Calculated properties

According to HSE, a (100) slab of RuCoNiAl (thickness ~7 Å, Pt replacing the outermost Al atoms) has a theoretical band gap of 0.00 eV.